* FrAuCl3 (I4/mmm), Te substituting for Cl (site 1 of 2), 1 in 24: r²SCAN length of lattice vector a 7.624 Å, unit cell dimension c 11.15 Å, avg. dopant–NN distance 2.488 Å, change in cell volume per atom 2.204 %
* LaYP2 (R-3m): r²SCAN length of lattice vector a 4.156 Å, unit cell dimension c 20.36 Å